First-principles data

Compound  Symmetry  Case  Theory  Electron affinity (EA) [eV]
Pb2Ti3O8 (110)  C2/m  d_slab = 10.6 Å  DFT-HSE06  2.37